Computed values

r2SCAN+U+rVV10 run on K3Mn2CrO6 (space group C2/m) finished: magnetic moment per atom = 0.00 Bohr magnetons per atom
r2SCAN+rVV10 run on SOF2 (space group P21) finished: magnetic moment per atom = 0.00 Bohr magnetons per atom
r2SCAN+rVV10 run on MgHg3Se4 (space group I-42m) finished: magnetic moment per atom = 0.00 Bohr magnetons per atom
optB86b-vdW run on P (space group P63/mmc) finished: magnetic moment per atom = 0.00 Bohr magnetons per atom
r2SCAN run on Fe8As (space group I4/mmm) finished: magnetic moment per atom = 2.41 Bohr magnetons per atom
r2SCAN run on K2BaTa2O7 (space group I4mm) finished: magnetic moment per atom = 0.00 Bohr magnetons per atom
PBE run on Na2NiO2 (space group Cmc21) finished: magnetic moment per atom = 0.00 Bohr magnetons per atom
r2SCAN run on Fe3Al2B2 (space group Cmmm) (remark: the magnetic order is undecided) finished: magnetic moment per atom = 0.00 Bohr magnetons per atom
r2SCAN run on GdAl2C (space group R-3m) finished: magnetic moment per atom = 0.00 Bohr magnetons per atom
r2SCAN+rVV10 run on Rb2ZnSnTe4 (space group Fddd) finished: magnetic moment per atom = 0.00 Bohr magnetons per atom
r2SCAN run on Ba2ZnTeO6 (space group Fm-3m) finished: magnetic moment per atom = 0.00 Bohr magnetons per atom
r2SCAN run on Cd2SnBi3 (space group Imm2) finished: magnetic moment per atom = 0.00 Bohr magnetons per atom